crystal & symmetry & case & functional & remark & specific surface energy [J m⁻²] \\
\hline
Ca3Al2O6 & I4/mmm & (101) surface, 3.6 Å film & WC & doubtful: it includes the strain energy of another functional's geometry & 1.12 \\